First-principles data

harmonic transition-state theory on RPBE//rev-vdW-DF2 gives CH₂CO* → CH₂* + CO* over Ni-terminated δ-Ni₂Si (100) (b < a < c) a log10 of the forward rate constant in s⁻¹ (200 °C) of 12.5, a log10 of the forward rate constant in s⁻¹ (300 °C) of 12.6, a log10 of the forward rate constant in s⁻¹ (400 °C) of 12.7, a log10 of the backward rate constant in s⁻¹ (300 °C, per site at unit coverages) of 5.6 and a log10 of the reaction probability per collision from the gas (300 °C) of -0.1.